Calculated properties

Compound, Space group, Method, CBM effective mass [m₀]
Ra₂ZnP₂, #72, r2SCAN+rVV10, 0.48